Simulation summary

Compound	Symmetry	Case	Method	Calculated band gap [eV]
orthorhombic FePd₅Cu₆(001) surface	Immm, no. 71	11.5 Å thick film	PBEsol	0.00